Calculated properties

N on O's site in amorphous In-Ga oxide (In:Ga = 3:1), at an O site originally bonded to Ga at 1.97 Å, In at 2.12 Å, In at 2.19 Å, In at 2.32 Å, Fermi level at the conduction band minimum, against ½N2 and ½O2
functional: HISS
remark: a learned potential made the glass; not checked against measurements, and a related check on crystals missed; one site in one model
energy required to form the defect in charge state +1: 5.94 eV
energy required to form the defect in charge state -1: 4.38 eV